At the r2SCAN+rVV10 level, MoCl5 adsorbed on a full inhibitor layer of methanesulfonic acid (bound by MeSO3H → CH3SO3* + ½ H2; 5.9 per nm²), less one molecule per cell, on clean Mo(110) (lateral cell area: 1.54 nm²) (remark: the adsorbed precursor is ionized, so this holds only at about one per cell; the reference layer relaxed to a lower form) shows a d(Cl_mol···H_inh), shortest of 2.56 Å, a precursor Mo height above the top non-hydrogen atom of the undisturbed layer of 2.4 Å and a net Bader charge on the adsorbed molecule of -0.89 e.